First-principles data

formula  symmetry  system  functional  remark  result
alpha-Al2O3 (0001) bearing 15.3 bridging OH per nm², with 5.1 OH per nm² replaced by F  -  removal of one surface atom as AlF3(g), 1.37 nm² cell  HSE06//r2SCAN+rVV10  not checked against measurements; an upper bound  minimum removal energy over the sites sampled, any ligands coming from the surface 4.34 eV
addition reaction WOF4 + H2O → W(OH)2F4 in the gas phase  -  -  transition-state theory with Eckart tunneling on CCSD(T)//ωB97X-D3(BJ) (ωB97X-V for some structures)  not checked against measurements; may be far slower at low pressure; its basis overbinds saddles with such heavy atoms, so the barrier is probably too low  log10 of the high-pressure-limit rate constant (cm³ molecule⁻¹ s⁻¹) at 100 °C -24.2; log10 of the high-pressure-limit rate constant (cm³ molecule⁻¹ s⁻¹) at 200 °C -22.0; log10 of the high-pressure-limit rate constant (cm³ molecule⁻¹ s⁻¹) at 300 °C -20.5; log10 of the high-pressure-limit rate constant (cm³ molecule⁻¹ s⁻¹) at 400 °C -19.3
wz-AlN:Zn,Hf with 8.33% Zn and 8.33% Hf as percentages of all cation sites  -  stress-free, one quasi-random Al40Zn4Hf4N48 cell, single domain  r2SCAN  not checked against measurements  elastic stiffness coefficient c11 (Voigt notation) 361 GPa; elastic stiffness coefficient c12 (Voigt notation) 141 GPa; elastic stiffness coefficient c13 (Voigt notation) 114 GPa; elastic stiffness coefficient c33 (Voigt notation) 323 GPa; elastic stiffness coefficient c44 (Voigt notation) 108 GPa
isolated neutral Ru–Ir atom pair  -  lowest electronic state found, the interaction energy over the bare nuclei's repulsion  scalar-relativistic r2SCAN  not checked against measurements; lacks spin-orbit coupling, which matters here  φ(r = 1.8 Å) -1.79e-05; φ(r = 2 Å) -0.000137
SnTaS2  P63/mmc, no. 194  r2SCAN structure  LAK + Boltzmann transport with a constant relaxation time  the same calculation in r2SCAN missed its lab check on Hall coefficients for a constant mean free path; may not be converged; so anisotropic that a polycrystal's value can lie far from the mean  ordinary Hall coefficient R0 at 295 K in a weak field parallel to a (negative for electron-like carriers) 1.98 ×10⁻¹⁰ m³/C; ordinary weak-field Hall coefficient at 295 K with the field along the c axis (negative for electron-like carriers) -0.460 ×10⁻¹⁰ m³/C; orientation-averaged normal Hall coefficient at 295 K (low field, negative for n-type conduction) 1.17 ×10⁻¹⁰ m³/C
gas-phase reaction InMe2(dmae) → InMe2 + dmae  -  dmae: 2-dimethylaminoethoxo  a collision-limit estimate on ωB97M(2)//PBE0-D3(BJ)  not checked against measurements  upper-limit estimate of log10(k∞ / s⁻¹) at T = 200 °C -24.2; upper-limit estimate of log10(k∞ / s⁻¹) at T = 300 °C -16.4; upper-limit estimate of log10(k∞ / s⁻¹) at T = 400 °C -10.9
an adlayer of Al(CH3) on Co(0001)  -  0.85 nm² cell  optB88-vdW//rev-vdW-DF2  not checked against measurements; the surface itself rearranges; at best metastable in rev-vdW-DF2; a forced packing, past saturation  E_f per adsorbate at 12.9 nm⁻² (average, referenced to Al(s), CH4(g) and H2(g)) 0.34 eV
GaN  -  N-site P next to interstitial F, charge 0, spin 1/2, about Cs symmetry  DD-PBE0 on HSE06 geometries  this charge is never the stable one  total fluorine spin population 0.13 electrons; total gallium spin population 0.20 electrons; total nitrogen spin population 0.28 electrons; total phosphorus spin population 0.39 electrons
hydroxylated m-HfO2(-111) slab with 2.3 singly coordinated and 2.3 bridge-bonded OH groups per nm² of surface  -  C atom (in C6H16HfN2; bonded to 3 H and N; C-N 1.45 Å) of the adsorbed product of the step O-H* + O-Hf(NEtMe)3* → (O)2Hf(NEtMe)2* + HNEtMe (earlier: Hf(NEtMe)4 binds at O-H and loses NEtMe as HNEtMe), coverage 0.76 per nm²  r2SCAN+rVV10  the product may have lower forms  shortest C-H bond distance 1.09 angstrom; distance from C to its farthest bonded H neighbor 1.10 angstrom; height above the topmost non-hydrogen atom of the adsorbate-free surface 3.3 angstrom
the gas-phase reaction SiH2Me2 → SiHMe2 + H  -  -  a collision-limit estimate on r2SCAN-D4//PBE0-D3(BJ)  not checked against measurements  upper-limit estimate of log10(k∞ / s⁻¹) at T = 200 °C -24.0; upper-limit estimate of log10(k∞ / s⁻¹) at T = 300 °C -16.8; upper-limit estimate of log10(k∞ / s⁻¹) at T = 400 °C -11.7
O segregated at the Σ9 (221)[1-10] symmetric tilt grain boundary in fcc Rh  -  one solute atom per 0.87 nm²  RPBE  only its sign in r2SCAN was checked against measurements  ΔW_sep per solute atom (Rice-Wang), solute at the most stable site of either fracture surface, negative for embrittlement -2.39 eV
rutile GeO2  -  Ge-site Hf, neutral, averaged over directions  HSE06 (partly with r2SCAN force constants) + T-matrix and Boltzmann transport  the same calculation in r2SCAN missed its lab check  threshold defect concentration (10% decrease in lattice thermal conductivity κ_lat, 300 K) 2e+19 per cm³; threshold defect concentration (50% decrease in lattice thermal conductivity κ_lat, 300 K) 3.6e+20 per cm³